Ca2Pt3CuSi4 [P-4m2] | r²SCAN | Drude plasma frequency in the a direction: 5.7 eV | Drude plasma energy ħω_p in the c direction: 2.8 eV
C₆H₆CdINO₃ [P1̄], conduction electrons | HSE06 + SOC (remark: The electrons are so heavy that they may hop rather than move in bands, which the calculation assumes) | S (600 K, doping 1e+18 cm⁻³): -725 μV K⁻¹ | S (600 K, doping 1e+19 cm⁻³): -527 μV K⁻¹ | S (600 K, doping 1e+20 cm⁻³): -328 μV K⁻¹ | S (600 K, doping 1e+21 cm⁻³): -123 μV K⁻¹